{"compound": "Ti-Au-Zn compound TiAu3Zn2", "space_group": "P4/mmm", "system": "(110) slab, film thickness 10.8 Å", "method": "SCAN+rVV10", "D(E) averaged from about 0.2 eV below to about 0.2 eV above E_F [states/eV per atom]": 0.476, "largest local spin magnetic moment μ_spin [μB]": 1.068}